Computed values

compound	case	functional	remark	Ir-O distance in the transition state (breaking bond) [Å]	magnitude of the transition state's imaginary frequency (rigid slab) [cm-1]	net Bader charge on the adsorbate in the transition state [e]	zero-point correction to the forward barrier [eV]
dissociation of Ir(acac)3* into Ir(acac)2* and acac* on Ir(111) with 5.0 preadsorbed O atoms per nm²	1.61 nm² cell, acac: acetylacetonate	rev-vdW-DF2	DFT didn't follow the whole path	2.07	58	0.08	-0.02